First-principles data

According to HSE12s, monoclinic In2BiSb [No. 11] ((100) biaxial strain, ε = +1.5%) has a calculated band gap of 0.0 eV. According to PBE0, Na3AsS4 [Pmn21] (on the lattice of Ag3AsS4) has a calculated band gap of 3.7 eV.